First-principles data

[HSE06] Mg3HgSe3Te (space group Pm): atomic volume = 28.7 Å^3/atom